DFT-r2SCAN gives MgMnVS4 in Imm2 (at 300 K) a cutoff frequency for 50% of the phonon heat transport in 100 nm grains of 63 1/cm and a cutoff frequency for 90% of the phonon heat transport in 100 nm grains of 160 1/cm.

r²SCAN+U predicts that La2CoFeO6 in R-3 (at 600 K) has a cutoff frequency for 50% of the phonon heat transport in 100 nm grains of 104 1/cm and a cutoff frequency for 90% of the phonon heat transport in 100 nm grains of 376 1/cm.

DFT-r2SCAN gives Zn$_3$MnSe$_4$ in I$\bar{4}$2m, #121 (calculated at 600 K) a cutoff frequency for 50% of the phonon heat transport in 100 nm grains of 52 1/cm and a cutoff frequency for 90% of the phonon heat transport in 100 nm grains of 117 1/cm.

r²SCAN+U predicts that Bi$_2$NiGeO$_6$ in R3, #146 (calculated at 300 K) has a cutoff frequency for 50% of the phonon heat transport in 100 nm grains of 55 1/cm and a cutoff frequency for 90% of the phonon heat transport in 100 nm grains of 191 1/cm.

r²SCAN+rVV10 gives CrMoSe$_2$S$_2$ in P$\bar{6}$m2, #187 (calculated at 600 K) a cutoff frequency for 50% of the phonon heat transport in 100 nm grains of 100 1/cm and a cutoff frequency for 90% of the phonon heat transport in 100 nm grains of 167 1/cm.

r²SCAN+U gives orthorhombic neodymium ferrite (calculated at 300 K) a cutoff frequency for 50% of the phonon heat transport in 100 nm grains of 74 1/cm and a cutoff frequency for 90% of the phonon heat transport in 100 nm grains of 288 1/cm.

DFT-r2SCAN gives AgGa$_5$Se$_8$ in C2, #5 (calculated at 600 K) a cutoff frequency for 50% of the phonon heat transport in 100 nm grains of 33 1/cm and a cutoff frequency for 90% of the phonon heat transport in 100 nm grains of 84 1/cm.

DFT-r2SCAN predicts that ZnSiAsP in Cc, #9 (calculated at 600 K) has a cutoff frequency for 50% of the phonon heat transport in 100 nm grains of 68 1/cm and a cutoff frequency for 90% of the phonon heat transport in 100 nm grains of 171 1/cm.

r²SCAN+rVV10 gives Ga$_2$CrS$_4$ in P$\bar{1}$, #2 (calculated at 300 K) a cutoff frequency for 50% of the phonon heat transport in 100 nm grains of 84 1/cm and a cutoff frequency for 90% of the phonon heat transport in 100 nm grains of 134 1/cm.

r²SCAN+U gives GaAlVF$_6$ in P312, #149 (calculated at 300 K) a cutoff frequency for 50% of the phonon heat transport in 100 nm grains of 101 1/cm and a cutoff frequency for 90% of the phonon heat transport in 100 nm grains of 292 1/cm.

r²SCAN+U+rVV10 predicts that cesium trichlorochromate(II) in C2/c, #15 (calculated at 300 K) has a cutoff frequency for 50% of the phonon heat transport in 100 nm grains of 40 1/cm and a cutoff frequency for 90% of the phonon heat transport in 100 nm grains of 128 1/cm.

DFT-r2SCAN predicts that MoMn$_2$P$_{12}$ in C2/c, #15 (calculated at 600 K) has a cutoff frequency for 50% of the phonon heat transport in 100 nm grains of 137 1/cm and a cutoff frequency for 90% of the phonon heat transport in 100 nm grains of 237 1/cm.